Calculated properties

1. Re segregant at the coincidence interface between Cu(111) and β-Si$_{3}$N$_{4}$(0001), one solute atom per 0.50 nm², matched at 9:1 surface cells, rotated by 0°, Si3N4 strained by -0.3% and -0.3%: PBEsol (remark: not checked against measurements; an idealized interface, with no sites tried inside the Si3N4) solute binding energy at the most stable site relative to a substitutional site in bulk Cu, negative if bound -0.41 eV
2. pristine Ru(0001), W atom (in Cl3W; bonded to 3 Cl, and to 3 Ru of the surface) of reacted WCl5 (split into Cl3W (on Ru) and 2 × Cl (on Ru)), coverage 0.99 per nm²: RPBE ΔSCF on r²SCAN+rVV10 geometries (remark: not checked against measurements; other products may be lower; less sure for a transition metal in a compound) XPS chemical shift of W 4f7/2 vs. W bonded to 6 F in WF$_{6}$(g) (adsorbate-free surface work function added) -8.31 eV
3. the reaction CHCHCHCHC* → CCHCHCHC* + H* on Al-terminated θ-CuAl2(001): rev-vdW-DF2 length of the breaking C-H bond in the transition state 1.61 Å, rigid-slab imaginary frequency at the first-order saddle point, given as a positive number 934 1/cm, net charge on the adsorbate at the saddle point (Bader partitioning) -4.06 e, ZPE correction to E$_{a}$,fwd -0.16 eV
4. Al on W's site in amorphous W50Si20N30, mean over sites: r2SCAN (remark: a learned potential made the glass) Bader effective charge of Al, positive for electron loss 2.25 e, Bader volume of Al 4.8 Å^3, Al magnetic moment 0.0 Bohr magnetons, shortest interatomic distance from Al 1.89 Å
5. wurtzite gallium mononitride (P6$_{3}$mc), substitutional Zn on the Ga site, charge 0, spin 1/2, about Cs symmetry, nucleus: N with 3 Ga at 1.94 to 1.95 Å and 1 Zn at 2.15 Å, with the most spin: DD-PBE0 on HSE06 geometries isotropic hyperfine parameter A$_{iso}$ of ¹⁴N 14.5 MHz, ¹⁴N anisotropic hyperfine constant b (A∥ = a + 2b) 18.6 MHz, ¹⁴N nuclear quadrupole coupling constant 2.31 MHz, atomic spin population (Voronoi partitioning) 0.379 electrons
6. α-AlF$_{3}$(01$\bar{1}$2) with an added AlF$_{3}$ monomer, reaction AlBr* + 2 F* → AlF2Br(g) at the added Al atom (originally bonded to 5 F), 1.92 nm² cell: r²SCAN+rVV10 (remark: not checked against measurements) energy required for desorption of the etch product 3.37 eV
7. monoclinic HfO2(010) between W(110) electrodes, O atom (bonded to 3 Hf at 2.04 to 2.12 Å; 4.3 Å into the monoclinic HfO2(010) from the electrode's outer plane) in a stack: PBEsol ΔSCF on r²SCAN geometries (remark: atoms' shifts narrowly missed their lab check; one small model of the interface; the shift's zero is unsure by a few tenths of an eV) O 1s core-level shift with respect to the mean binding energy 3–5.5 Å from the metal in m-HfO$_{2}$(010) -0.28 eV, O 1s binding energy shift due to initial-state effects, relative to the line averaged over the region of monoclinic HfO$_{2}$(010) lying 3 to 5.5 Å from the metal -0.40 eV, O 1s core-level shift (CLS), final-state part only, relative to the mean BE 3–5.5 Å from the metal in the monoclinic HfO$_{2}$(010) layer 0.12 eV
8. CHC(O)CHC(C)O adsorbed on Rh(211): RPBE//rev-vdW-DF2 (remark: the same calculation in rev-vdW-DF2 missed its lab check) reaction energy to form it from the gases CH$_{4}$, H$_{2}$O and H$_{2}$ 8.39 eV
9. NiRhP (P4/nmm), r2SCAN structure: LAK + Boltzmann transport with a constant relaxation time (remark: the same calculation in r2SCAN missed its lab check on Hall coefficients for a constant mean free path; a component's sign depends on the scattering that is assumed) ordinary low-field Hall coefficient R$_{H}$ for B ∥ a at 295 K (negative for electrons) -1.99 ×10⁻¹⁰ m³/C, 295 K low-field ordinary Hall coefficient (B along c, electrons negative, holes positive) 5.01 ×10⁻¹⁰ m³/C, direction-averaged ordinary low-field Hall coefficient R$_{H}$ at 295 K (negative for electrons) 0.344 ×10⁻¹⁰ m³/C
10. amorphous mixed oxide of indium, gallium and zinc in the atomic proportions 1:3:2, Ga atom (with a share of the trapped electrons; neighbours O at 1.83, 1.90 and 1.99 Å; nearest metal In at 2.57 Å; 2.92 Å from the defect) at interstitial H (charge -1; as a hydroxyl; nearest metals Zn at 2.4 Å, Zn at 2.5 Å, Zn at 2.8 Å, In at 2.9 Å and Ga at 2.9 Å): r2SCAN (remark: not checked against measurements; a learned potential made the glass; metals trap two of the electrons, and in HSE06 such forms are almost never as stable as charge +1; without the cell's charged background, about 0.2 eV higher per unit of positive charge; with the core hole its sign may differ) initial-state ΔBE(Ga 1s) vs. the Ga mean in the defect-free film -0.03 eV, initial-state Ga 1s core-level binding energy shift relative to the same atom in the defect-free structure -0.12 eV
11. bare, distorted (100) surface of cubic TaN, surface Ta atom (bonded to H and 5 N; 0.5 Å below the adsorbate-free surface's top heavy atom) beside reacted SiHMe3 (split into C3H9Si (on N) and H (on Ta)), coverage 0.65 per nm²: RPBE ΔSCF on r²SCAN+rVV10 geometries (remark: its lab check passed, but had no case like this; the thin slab distorts; the surface is metastable, as it has a lower form; the slab is probably too thin, so it may be 0.4 eV off; other products may be lower) tantalum 4f7/2 core-electron binding energy shift (ΔCEBE) from the same level in the substrate -0.44 eV
12. isolated neutral Ca–Te atom pair, lowest electronic state found, relative to the separate atoms: scalar-relativistic MP2 (remark: not checked against measurements) interaction energy at a separation of 0.6 Å 1039.2 eV, interaction energy at a separation of 0.7 Å 617.9 eV, interaction energy at a separation of 0.8 Å 392.4 eV, interaction energy at a separation of 0.9 Å 260.8 eV, interaction energy at a separation of 1 Å 178.5 eV, interaction energy at a separation of 1.1 Å 123.3 eV
13. gaseous WF2, name: tungsten difluoride: r²SCAN-D4//ωB97X-D3(BJ) (remark: not checked against measurements; a ground state's spin is unsure) vertical IP 8.24 eV, adiabatic ionization energy 8.12 eV, electron affinity at the fixed neutral geometry 1.29 eV, EA (adiabatic) 1.07 eV, VDE (anion) 1.50 eV
14. gas-phase reaction Ag(OMe) → Ag + OMe: ωB97M-V//PBE0-D3(BJ) (remark: not checked against measurements) bond strength as the dissociation enthalpy at T = 298 K 175.5 kJ mol⁻¹, Δ$_{r}$G (298 K, 1 bar) 142 kJ mol⁻¹, Δ$_{r}$G (500 K, 1 bar) 119 kJ mol⁻¹, Δ$_{r}$G (700 K, 1 bar) 96 kJ mol⁻¹
15. baddeleyite-type hafnium(IV) oxide, substitutional Au on the Hf site, in its lowest form at each charge: HSEsol (remark: not checked against measurements) minimum principal component of the elastic dipole tensor, charge state +1, Fermi level at the valence band maximum (positive for expansion) -10.3 eV, intermediate principal component of the defect elastic dipole in charge state +1, Fermi energy at the valence-band maximum, positive for a defect that expands the host -0.1 eV, largest elastic dipole eigenvalue at charge +1, Fermi energy at the valence-band maximum (positive if the lattice expands) 7.5 eV
16. H-free a-SiO_xC_y with 9 at.% C (cell composition Si$_{42}$C$_{10}$O$_{64}$), one Xe atom, at one cell's lowest site, centred 3.55 Å from the nearest atom of the undisturbed glass, closest contact Xe to O 3.56 Å: r²SCAN on r²SCAN+rVV10 geometries (remark: not checked against measurements; the glass is a bond-switching model) solution energy (relative to the free gas, negative if bound) -0.10 eV
17. Sc$_{3}$OsC$_{4}$ (Immm), r2SCAN structure, axes a < b < c: HSE06 ballistic conductance per unit area across the (001) plane 0.119 ×10¹⁵ S/m², ballistic conductance per unit area across the (100) plane 0.298 ×10¹⁵ S/m², ballistic conductance per unit area across the (010) plane 0.629 ×10¹⁵ S/m², ballistic conductance per unit area across the (110) plane 0.438 ×10¹⁵ S/m², ballistic conductance per unit area across the (101) plane 0.290 ×10¹⁵ S/m², ballistic conductance per unit area across the (011) plane 0.594 ×10¹⁵ S/m²
18. alpha-GeSe (Pnma), H on Se's site: HSE06 nearest-neighbour distance d$_{NN}$ of H (neighbour: Ge), charge +1 1.76 Å, magnitude of the H displacement from its lattice site for defect charge +1 0.99 Å, nearest-neighbour distance d$_{NN}$ of H (neighbour: Ge), charge -1 1.66 Å, magnitude of the H displacement from its lattice site for defect charge -1 1.25 Å
19. AlCl2I(a) → AlClI(a) + Cl(a) on Al3Sc(111)-Al/Sc: harmonic transition-state theory on rev-vdW-DF2 (remark: this method missed its lab check on barriers) log10 k$_{fwd}$ (s⁻¹) at 200 °C 9.6, log10 k$_{fwd}$ (s⁻¹) at 300 °C 10.2, log10 k$_{fwd}$ (s⁻¹) at 400 °C 10.6, log10(k$_{rev}$/s⁻¹) at 300 °C, per site at unit coverages 10.1, log10 of the reactive sticking coefficient at 300 °C 0.0
20. Al$_{2}$Ti (Cmmm), 0.2 at.% excess Ti, with the a axis shorter than b: r²SCAN + dilute-defect thermodynamics (remark: this method missed its lab check on diffusion in compounds) total effective barrier to diffusion via V_Al in the a direction at 300 °C, formation and migration included 2.53 eV, effective activation energy for Al interstitial-mediated diffusion along the a axis at 300 °C (formation + migration) 4.30 eV
21. hydroxylated α-cristobalite SiO$_{2}$(101) (single silanols, 4.9 OH/nm²), O atom (in Cl2HMoO2; bonded to Mo) of the adsorbed product of the step O-MoOCl3* + H2O → O-MoOCl2(OH)* + HCl (earlier: MoOCl4 binds at O-H and loses Cl as HCl), coverage 0.61 per nm²: r²SCAN ΔSCF on r²SCAN+rVV10 geometries (remark: its lab check passed, but had no case like this; the product may have lower forms) O 1s XPS peak position on a binding-energy scale zeroed at the adsorbate-free surface's vacuum level and calibrated with one measured line 537.65 eV, oxygen 1s core-electron binding energy shift (ΔCEBE) from the same level in the substrate -0.32 eV, ΔBE_initial(O 1s) vs. substrate peak 1.28 eV, core-hole screening contribution to the O 1s BE shift relative to the substrate signal -1.60 eV
22. La3Pd4Ge4 (Immm), r2SCAN structure, axes a < b < c: HSE06 average Fermi velocity 5.15 ×10⁵ m/s
23. Si$_{0.5}$Ge$_{0.5}$(100)-2×1 capped with one Cl per dimer atom, etch step (*Si)2(*SiCl)GeCl + Cl(g) → Ge-Cl-Si, with the radical bridging the two atoms whose bond has parted (Cl• breaking the Ge-Si dimer bond, from the Ge side), at a site where one Ge atom starts bonded to Cl at 2.16, Si at 2.40, Si at 2.41, Si at 2.46 Å, 1.22 nm² cell: HSE06-D3(BJ)//r²SCAN+rVV10 (remark: not checked against measurements; one random arrangement of the alloy; without the halogen atom's spin-orbit coupling) energy of adsorption before the reaction step (negative if bound) -0.20 eV
24. aqueous cleavage of the Sn-O bond of Sn(OH)3-OZn(OH)(H2O)2 (a cluster model of an oxide of In, Ga, Zn or Sn, such as IGZO or ITO) by HF2⁻, 3 further explicit waters, etchant at 1 mol/L, a path on which the metal first binds the new group: ωB97M-V/SMD//B3LYP-D4 (remark: this method missed its lab check; the metal has fewer neighbors than in many solids, so may react far more easily than its film; the metal may hold too few waters; ωB97M-V's barriers on metals are below measured ones; forms with a further bridge, which can be much lower, were left out) electronic part (gas phase) of the Gibbs activation barrier at 25 °C 94.3 kJ mol⁻¹, continuum solvation term of the activation Gibbs energy ΔG‡ at 25 °C -26.5 kJ mol⁻¹, ZPE contribution to ΔG‡ at 25 °C -0.7 kJ mol⁻¹, thermal contribution to the activation enthalpy (excluding zero-point energy) at 25 °C -2.0 kJ mol⁻¹, −TΔS‡ at 25 °C 1.7 kJ mol⁻¹